DFT results

HSE06 gives NiV2S4 (space group C2/m) an electron band mass of 2.20 mₑ.

r²SCAN gives Fr₂TlNbO₄ (space group I-4, tetragonal) an electron band mass of 0.62 mₑ.

r²SCAN predicts that ordered Mg₀.₅Zn₀.₅S (space group Pmc2₁, orthorhombic) has an electron band mass of 0.25 mₑ.

r2SCAN+rVV10 predicts that FrVP₂S₇ (space group C2, monoclinic) has an electron band mass of 9.70 mₑ.

r2SCAN+rVV10 gives Na₂BaSrBr₆ (space group R3, rhombohedral) an electron band mass of 0.37 mₑ.

r2SCAN+rVV10 gives KH₂S₄ (space group P1, triclinic) an electron band mass of 2.30 mₑ.

r2SCAN+rVV10 predicts that Ca₃PbTe₄ (space group Pmmm, orthorhombic) has an electron band mass of 0.17 mₑ.

r2SCAN+U predicts that Ba₃Fe₂WO₉ (space group P6₃mc, hexagonal) has an electron band mass of 4.60 mₑ.